Zr₃Sn (space group Pm-3m, cubic) by HSE06 hybrid DFT -> density of electronic states g(E) within roughly 0.4 eV on either side of the Fermi level 0.910 states/eV per atom, Γ-point frequency of the computational cell's topmost phonon branch 191.7 cm⁻¹
Ba₂Au₂SnSbGe₄ (space group Amm2, orthorhombic) by DFT (PBEsol) -> bulk modulus B 65 GPa
BaGe2 (space group R-3m), on the lattice of SrGe2 by HSEsol -> density of electronic states g(E) within roughly 0.2 eV on either side of the Fermi level 0.150 states/eV per atom, ⟨vF⟩ 4.132 10⁵ m/s
Sn₂ScSbS₅ (space group R3m, rhombohedral) by DFT-LDA -> density of electronic states g(E) within roughly 0.2 eV on either side of the Fermi level 0.221 states/eV per atom
Zn₃N₂ (space group C2/m, monoclinic) by HSE06 hybrid DFT -> average volume per atom 11.0 Å³ per atom
Be3CdZn2Te6 (space group P3m1) by evGW0@PBEsol -> theoretical band gap 2.10 eV
InAlSSe (space group Pm) by PBEsol+D3(BJ) -> effective mass of electrons 0.21 m_e
La₂CoSi (space group R3m, rhombohedral) by DFT (PBEsol) -> average volume per atom 26.7 Å³ per atom
Ti₂Nb₂C₃ (space group I4/mmm, tetragonal) by PET-OMat-S (machine-learned potential) -> average volume per atom 12.4 Å³ per atom
TaNb₃C₄ (space group Pm-3m, cubic) by HSE06 hybrid DFT -> theoretical band gap 0.00 eV
Zn₂Si (space group Fm-3m, cubic), +1% biaxial strain in the (001) plane by DFT (PBEsol) -> theoretical band gap 0.00 eV
wurtzite SiGe (space group P63mc), +1.2% biaxial strain in the (0001) plane by M08-HX -> theoretical min. direct gap 3.194 eV